DFT results

orthorhombic LaBi2CuO4Br2 (C222, no. 21) was studied in HSE06, where its formation energy from the elements equals -1.6 eV atom⁻¹.